{"formula": "slab model of the tetragonal Hf0.5Zr0.5O2 (101) surface (P42/nmc, free-standing, 5 cation layers)", "case": "indexed on a 3.6 × 3.6 × 5.2 Å cell, Hf and Zr in alternate planes, with 1 × (3 O replaced by 2 N) on each face per 45 Å² cell", "xc": "r2SCAN+rVV10", "remark": "not checked against measurements; it may have no barrier to the lower form; only metastable", "polar displacement of the cations relative to the anions in the film's middle (in-plane magnitude) [Å]": 0.021, "polar displacement of the cations relative to the anions in the film's middle (out-of-plane magnitude) [Å]": 0.004}
{"formula": "slab model of the tetragonal HfO2 (112) surface (P42/nmc, free-standing, 8 cation layers)", "case": "indexed with a = 3.6 Å, b = 3.6 Å, c = 5.2 Å, (2×1) surface cell, unpassivated", "xc": "r2SCAN+rVV10", "remark": "not checked against measurements; it may have no barrier to the lower form; only metastable", "polar displacement of the cations relative to the anions in the film's middle (in-plane magnitude) [Å]": 0.037, "polar displacement of the cations relative to the anions in the film's middle (out-of-plane magnitude) [Å]": 0.000}
{"formula": "a free-standing (001) film of 5 cation layers cut from non-polar orthorhombic (Pbcn) ZrO2", "case": "indexed on a 5.0 × 5.6 × 5.2 Å cell, bare", "xc": "r2SCAN+rVV10", "remark": "not checked against measurements; the Pbcn crystal isn't quite a minimum", "polar displacement of the cations relative to the anions in the film's middle (in-plane magnitude) [Å]": 0.083, "polar displacement of the cations relative to the anions in the film's middle (out-of-plane magnitude) [Å]": 0.023}